Formula; Symmetry; Case; Functional; Remark; Result
Ni2Si; Pnma; interstitial C next to a vacancy of Ni, vacancy on the 4c Ni site whose nearest neighbor is Si at 2.32 Å; r2SCAN + defect scattering theory; not checked against measurements; "Δρ0,avg/c in the dilute limit 24.6 μΩ cm per at.%; Δρ0,a/c in the dilute limit 23.9 μΩ cm per at.%; specific residual resistivity along the b axis (dilute limit) 23.2 μΩ cm per at.%; out-of-plane (c-axis) residual resistivity per at.%, dilute limit 26.7 μΩ cm per at.%"
orthorhombic Ni5Al3; Cmmm; O at a vacancy of Ni near Ni on Al's site, replacing one 4j Al atom, with the a axis shorter than b; PBEsol + defect scattering theory; "not checked against measurements; probably only metastable against splitting into two defects"; Δρ0,avg/c in the dilute limit 40.0 μΩ cm per at.%